Ba4PSb in P4/mmm, #123 | MACE-MPA-0 (machine-learned potential) | cell volume per atom 42 Å^3/atom
Li2NbO6Sb in R-3, #148 | r²SCAN+D3(BJ)-ATM | formation energy per atom -2.3 eV/atom
calcium magnesium selenide Ca4MgSe5 in R-3m, #166 | PET-OMAD-S (machine-learned potential) | Hill-averaged shear modulus G_H 32.88 GPa | Hill-averaged Young's modulus 81.50 GPa | C11 93.29 GPa | C12 29.58 GPa | C13 33.73 GPa | C33 88.27 GPa
NiC2N2SeS in Cm, +1.5% uniaxial strain along [010] | TASK | largest on-site spin moment 1.471 μB
L12 Ir3Ti | PBEsol (remark: without LO-TO splitting) | ω_max(Γ) 217 cm⁻¹
intermetallic LiAg2Al in Fm-3m, #225, same cell size and shape as YAg2Al | r2SCAN | avg. NN distance r_NN 2.945 Å | average distance from the Li site to its 8 nearest neighbors 2.945 Å
Na2GeN2 in I4/mmm, +1.5% biaxial strain in the (100) plane | HSEsol | cell volume per atom 16 Å^3/atom
zircon-type LuO4V, (001) in-plane biaxial strain of +2.4% | HSE06 | lowest q = 0 optical phonon frequency ν_opt (minus sign if imaginary) 99.43 cm⁻¹